Simulation summary

Calculations on Mg₇In₂Al₂ in C2/m with DFT (r2SCAN) yield a plasma frequency ωp of 6.02 eV, an rms Fermi velocity ⟨v_F²⟩^(1/2) of 9.16 ×10⁵ m/s, a ρλ of 13.3 ×10⁻¹⁶ Ω m², a minimum plasma energy ħω_p of 5.58 eV, a maximum plasma frequency of 6.73 eV and a ρλ product along the best axis of 11.0 ×10⁻¹⁶ Ω m².